Computed values

Mo2W5 (space group R-3m, rhombohedral), same cell size and shape as Ta2W5
functional: DFT (r2SCAN)
average nearest-neighbor distance: 2.768 angstrom
average Mo-site bond length (8 nearest neighbors): 2.772 angstrom

Cr3Si-type Ti3Pt, strained +1.5% in shear between [110] and [001]
functional: DFT (r2SCAN)
average nearest-neighbor distance: 2.583 angstrom
d_min(Ti–first shell): 2.513 angstrom
longest Ti bond length in the first coordination shell: 3.094 angstrom

Ba4Pd2Au (space group R-3m), on the lattice of Ca4Pd2Au
functional: DFT (r2SCAN)
average nearest-neighbor distance: 3.024 angstrom
mean first-shell distance ⟨R⟩ for the Ba site: 3.101 angstrom

Cu2Ga2Sn (space group P-3m1), on the lattice of Rh2Ga2Sn
functional: DFT (PBEsol)
average nearest-neighbor distance: 2.471 angstrom
average Cu-site bond length (11 nearest neighbors): 2.758 angstrom

Sc5Bi4S (space group I4/mmm), on the lattice of Sc5Sb4S
functional: DFT (r2SCAN)
average nearest-neighbor distance: 2.778 angstrom
average Bi-site bond length (6 nearest neighbors): 2.920 angstrom

Mo4IrRhCu2 (space group P4/mmm, tetragonal), under biaxial strain of -4.5% in the (001) plane, other dimensions fixed
functional: DFT (r2SCAN)
average nearest-neighbor distance: 2.509 angstrom
d_min(Rh–first shell): 2.509 angstrom
longest Rh bond length in the first coordination shell: 2.705 angstrom

Ag4SiGeS6 (space group P1, triclinic), +2% axial strain along [100] at fixed cross-section
functional: DFT (r2SCAN)
average nearest-neighbor distance: 2.276 angstrom
d_min(S–first shell): 2.083 angstrom
longest S bond length in the first coordination shell: 2.664 angstrom

C5FeTe5 (space group C2/c, monoclinic), same cell size and shape as C5FeSe5
functional: r2SCAN+rVV10
average nearest-neighbor distance: 1.762 angstrom
mean first-shell distance ⟨R⟩ for the Te site: 2.009 angstrom

KSc2Cl6 (space group P-31m, trigonal), same cell size and shape as KSc2Br6
functional: DFT (r2SCAN)
average nearest-neighbor distance: 2.689 angstrom
average Cl-site bond length (2 nearest neighbors): 2.596 angstrom

Hf4Nb4Mo (space group I4/mmm), on the lattice of Ta4Nb4Mo
functional: DFT (r2SCAN)
average nearest-neighbor distance: 2.748 angstrom
average Hf-site bond length (14 nearest neighbors): 3.052 angstrom

SrTiN2O8 (space group C2/c), -3.6% biaxial strain in the (100) plane, other dimensions held
functional: DFT (r2SCAN)
average nearest-neighbor distance: 1.487 angstrom
d_min(Sr–first shell): 2.449 angstrom
longest Sr bond length in the first coordination shell: 2.683 angstrom

V4CrMn (space group P4/mmm, tetragonal), under biaxial strain of +2.4% in the (100) plane, other dimensions fixed
functional: DFT (r2SCAN)
average nearest-neighbor distance: 2.521 angstrom
d_min(Cr–first shell): 2.528 angstrom
longest Cr bond length in the first coordination shell: 2.528 angstrom

Cd4PbS3Te2 (space group Cm, monoclinic), same cell size and shape as Cd4HgS3Te2
functional: DFT (r2SCAN)
average nearest-neighbor distance: 2.606 angstrom
average Pb-site bond length (4 nearest neighbors): 2.997 angstrom

Ag2IrBr6 (space group R-3, rhombohedral), same cell size and shape as Ag2IrCl6
functional: r2SCAN+D3(BJ)
average nearest-neighbor distance: 2.506 angstrom
mean first-shell distance ⟨R⟩ for the Br site: 2.455 angstrom

Hg4SnS5 (space group R-3m), on the lattice of Pb4SnS5
functional: DFT (r2SCAN)
average nearest-neighbor distance: 2.733 angstrom
average Hg-site bond length (6 nearest neighbors): 3.060 angstrom

CoW (space group Pm-3m, cubic), same cell size and shape as CoFe
functional: DFT (PBEsol)
average nearest-neighbor distance: 2.425 angstrom
average W-site bond length (8 nearest neighbors): 2.425 angstrom

Ni3Sb2 (space group Ibam, orthorhombic), under biaxial strain of +2% in the (001) plane, other dimensions fixed
functional: DFT (r2SCAN)
average nearest-neighbor distance: 2.517 angstrom
d_min(Ni–first shell): 2.468 angstrom
longest Ni bond length in the first coordination shell: 3.216 angstrom

CaZn7O12 (space group Im-3, cubic), same cell size and shape as CaMn7O12
functional: DFT (PBEsol)
average nearest-neighbor distance: 1.934 angstrom
mean first-shell distance ⟨R⟩ for the Zn site: 1.936 angstrom

ScHf2VC4 (space group P2/m, monoclinic), under biaxial strain of -4.5% in the (010) plane, other dimensions fixed
functional: DFT (r2SCAN)
average nearest-neighbor distance: 2.127 angstrom
d_min(C–first shell): 2.064 angstrom
longest C bond length in the first coordination shell: 2.271 angstrom

AgAu5In4Sb4 (space group P-1, triclinic), under biaxial strain of +1.5% in the (100) plane, other dimensions fixed
functional: DFT (r2SCAN)
average nearest-neighbor distance: 2.774 angstrom
d_min(In–first shell): 2.801 angstrom
longest In bond length in the first coordination shell: 2.960 angstrom

Zr2MoSi2 (space group P4/mbm, tetragonal), strained +5.4% in shear between [110] and [001]
functional: DFT (r2SCAN)
average nearest-neighbor distance: 2.551 angstrom
d_min(Si–first shell): 2.416 angstrom
longest Si bond length in the first coordination shell: 2.856 angstrom

Au2CdTe2 (space group P21/m, monoclinic), same cell size and shape as In2CdTe2
functional: DFT (r2SCAN)
average nearest-neighbor distance: 2.751 angstrom
mean first-shell distance ⟨R⟩ for the Au site: 3.193 angstrom

Ca2MgRhO6 (space group R-3, rhombohedral), same cell size and shape as Sr2MgRhO6
functional: DFT (r2SCAN)
average nearest-neighbor distance: 2.035 angstrom
average Ca-site bond length (12 nearest neighbors): 2.792 angstrom

Ra4SrTe5 (space group R-3m, rhombohedral), same cell size and shape as Ba4SrTe5
functional: DFT (r2SCAN)
average nearest-neighbor distance: 3.480 angstrom
average Ra-site bond length (6 nearest neighbors): 3.534 angstrom